DFT results

gas-phase reaction SnH3(SiH3) → SnH2(SiH3) + H by PBE0-D3(BJ) → initial-state Sn-H bond length for the ligand that is lost 1.709 Å, total Mayer-Wiberg bond order to the leaving ligand 0.96, reciprocal of the compliance constant of the bond that breaks 217 N/m, sum of Bader atomic charges over the leaving ligand in the reactant -0.34 e, ΔE_elec for dissociation into unrelaxed fragments 313 kJ mol⁻¹